DFT results

- FeGe2, (100) film, about 9 Å thick, with Pb for the outermost Ge: PBEsol average nearest-neighbor distance 2.480 angstrom, vertical height h between the lowest and highest atoms 8.774 angstrom, distance from a substituent to the closest unsubstituted atom of the slab 2.701 angstrom
- In1 Mg2 Ni3 (10-10) surface [P6_3/mmc, #194], 8.8 Å slab: r2SCAN average nearest-neighbor distance 2.494 angstrom, separation of the film's two opposite outermost atomic planes 7.378 angstrom, shortest nearest-neighbor distance 2.201 angstrom
- Mo4 Nb5 Ru1 (1 0 1) surface [P4/mmm, #123], 12.5 Å slab: r2SCAN average nearest-neighbor distance 2.668 angstrom, separation of the film's two opposite outermost atomic planes 11.60 angstrom, shortest nearest-neighbor distance 2.493 angstrom
- Ga2 Ni2 Sr1 (1 0 0) surface [P4/nmm, #129], 4.2 Å slab: r2SCAN average nearest-neighbor distance 2.487 angstrom, separation of the film's two opposite outermost atomic planes 3.678 angstrom, shortest nearest-neighbor distance 2.395 angstrom
- Cu2 Hf1 Se2 Te1 (1 1 0) surface [C2/m, #12], 3.8 Å slab: HSE06 average nearest-neighbor distance 2.406 angstrom, separation of the film's two opposite outermost atomic planes 4.264 angstrom, shortest nearest-neighbor distance 2.340 angstrom
- K2Li2SnTe4 [Fmm2], (110) surface, 13.0 Å film: PBEsol average nearest-neighbor distance 2.917 angstrom, separation of the film's two opposite outermost atomic planes 11.96 angstrom, shortest nearest-neighbor distance 2.690 angstrom
- Co1 Nb1 (0 0 1) surface [Pnma, #62], 10.0 Å slab: r2SCAN average nearest-neighbor distance 2.418 angstrom, separation of the film's two opposite outermost atomic planes 8.328 angstrom, shortest nearest-neighbor distance 2.308 angstrom
- Mo1 Nb2 Ta1 W2 (0 1 0) surface [Amm2, #38], 9.0 Å slab: r2SCAN average nearest-neighbor distance 2.725 angstrom, separation of the film's two opposite outermost atomic planes 6.934 angstrom, shortest nearest-neighbor distance 2.672 angstrom
- Ni2 Se3 (10-11) surface [R-3c, #167], 7.5 Å slab: r2SCAN average nearest-neighbor distance 2.286 angstrom, separation of the film's two opposite outermost atomic planes 6.444 angstrom, shortest nearest-neighbor distance 2.252 angstrom
- Cr2 Ni1 Pd6 (0 0 1) surface [Fmmm, #69], 11.6 Å slab: PBEsol (remark: not the ground state) average nearest-neighbor distance 2.556 angstrom, separation of the film's two opposite outermost atomic planes 9.626 angstrom, shortest nearest-neighbor distance 2.526 angstrom
- KHgTlTe [F-43m], (110) surface, 8.5 Å film: HSE06 average nearest-neighbor distance 3.432 angstrom, separation of the film's two opposite outermost atomic planes 7.330 angstrom, shortest nearest-neighbor distance 3.377 angstrom
- Ag5 Au4 In1, (100)-oriented film, film thickness ~7 Å, plane indexed on the ordered lattice, Pt replacing the outermost Ag atoms: PBEsol average nearest-neighbor distance 2.728 angstrom, vertical height h between the lowest and highest atoms 5.561 angstrom, distance from a substituent to the closest unsubstituted atom of the slab 2.662 angstrom
- Co1 Ga1 Ru1 Ta1 (1 1 0) surface [F-43m, #216], 8.5 Å slab: PBEsol average nearest-neighbor distance 2.502 angstrom, separation of the film's two opposite outermost atomic planes 6.796 angstrom, shortest nearest-neighbor distance 2.438 angstrom
- La4Pd2Ag5 [P2/m], (100) surface, 22.1 Å film: r2SCAN average nearest-neighbor distance 2.865 angstrom, separation of the film's two opposite outermost atomic planes 21.82 angstrom, shortest nearest-neighbor distance 2.694 angstrom
- Sb4Se3Te3 [Immm], (010) surface, 9.1 Å film: PBEsol average nearest-neighbor distance 2.856 angstrom, separation of the film's two opposite outermost atomic planes 6.077 angstrom, shortest nearest-neighbor distance 2.742 angstrom
- La2PdO2 [I4/mmm], (101) surface, 11.3 Å film: r2SCAN average nearest-neighbor distance 2.389 angstrom, separation of the film's two opposite outermost atomic planes 10.18 angstrom, shortest nearest-neighbor distance 2.220 angstrom
- P2 Pd7 Sn1 (1 1 0) surface [Fmmm, #69], 5.9 Å slab: r2SCAN average nearest-neighbor distance 2.447 angstrom, separation of the film's two opposite outermost atomic planes 3.980 angstrom, shortest nearest-neighbor distance 2.323 angstrom
- Ba3 Pt1 Sr2 (0 1 0) surface [Immm, #71], 12.3 Å slab: r2SCAN average nearest-neighbor distance 3.477 angstrom, separation of the film's two opposite outermost atomic planes 9.576 angstrom, shortest nearest-neighbor distance 3.015 angstrom
- ordered Ba0.5Ca0.5F (11-20) surface [R-3m, #166], 10.9 Å slab: r2SCAN average nearest-neighbor distance 2.325 angstrom, separation of the film's two opposite outermost atomic planes 8.654 angstrom, shortest nearest-neighbor distance 2.178 angstrom
- Sn1 Te4 Y4 (0 1 0) surface [C2/m, #12], 8.6 Å slab: r2SCAN average nearest-neighbor distance 2.980 angstrom, separation of the film's two opposite outermost atomic planes 7.049 angstrom, shortest nearest-neighbor distance 2.921 angstrom
- Fe2 Ge2 Yb1 (1 0 0) surface [I4/mmm, #139], 7.7 Å slab: PBEsol average nearest-neighbor distance 2.449 angstrom, separation of the film's two opposite outermost atomic planes 6.303 angstrom, shortest nearest-neighbor distance 2.304 angstrom
- SrAl2Te4 [I422], (100) surface, 4.1 Å film: HSE06 average nearest-neighbor distance 2.745 angstrom, separation of the film's two opposite outermost atomic planes 2.716 angstrom, shortest nearest-neighbor distance 2.630 angstrom
- Pd5 Pt1 (11-20) surface [P-6m2, #187], 8.2 Å slab: r2SCAN average nearest-neighbor distance 2.651 angstrom, separation of the film's two opposite outermost atomic planes 6.774 angstrom, shortest nearest-neighbor distance 2.588 angstrom
- K2 Pb1 S1 Se1 (0 1 0) surface [P2_1/m, #11], 4.3 Å slab: HSE06 average nearest-neighbor distance 2.787 angstrom, separation of the film's two opposite outermost atomic planes 3.623 angstrom, shortest nearest-neighbor distance 2.528 angstrom